DFT results

When Ru(chd)(CO)3 adsorbed on Al-terminated RuAl(100) precovered with 16.1 H per nm² (1.61 nm² cell, chd: 1,3-cyclohexadiene) is calculated with rev-vdW-DF2, the nearest surface Al distance from adsorbate Ru is 2.95 Å, the nearest surface Al distance from adsorbate C is 2.03 Å, the nearest surface Al distance from adsorbate O is 1.87 Å, the maximum Ru–C bond distance in the adsorbate is 2.27 Å, the maximum C-C bond length within the adsorbate is 1.53 Å and the maximum C–O bond distance in the adsorbate is 1.30 Å.